Calculated properties

crystal  case  theory  remark  result
tetragonal lead titanium oxide  Mo_Pb  DFT-HSE06  this charge state isn't settled  Mo–O nearest-neighbour bond length for charge +4 1.66 Å; Mo dopant offset from the lattice site at q = +4 0.87 Å; Mo–O nearest-neighbour bond length for charge +3 1.65 Å; Mo dopant offset from the lattice site at q = +3 0.78 Å; Mo–O nearest-neighbour bond length for charge +2 1.95 Å; Mo dopant offset from the lattice site at q = +2 0.55 Å
amorphous Al2O3 with 7.2 OH per nm²  C atom (in C2H5Zn; bonded to 3 H and C) of reacted ZnEt2 (split into C2H5Zn (on O) and C2H5 (on Al)), coverage 0.45 per nm²  HSE06 ΔSCF on r²SCAN+rVV10 geometries  its lab check passed, but had no case like this; one small patch, and a learned potential made the glass; the surface is metastable, as it has a lower form; other products may be lower  C 1s core-level binding energy (CLBE, from the surface's pre-adsorption vacuum level, aligned to one measured peak) 289.51 eV
single N-for-O substitution in an amorphous oxide with cation composition In:Ga:Zn = 3:2:1  O site with Zn–O = 2.01 Å and In–O = 2.04, 2.10 Å before defect formation  DFT-HSE06  a learned potential made the glass; not checked against measurements, and a related check on crystals missed; a single hole may be bound too weakly; one site in one model  correlation energy U including structural relaxation -0.38 eV
surface reaction BF3_ads → BF2_ads + F_ads on single-crystal Mo(321)  -  rev-vdW-DF2  this method missed its lab check  activation energy from the adsorbed reactant 0.22 eV; E_TS − E(gas-phase reactant) -0.54 eV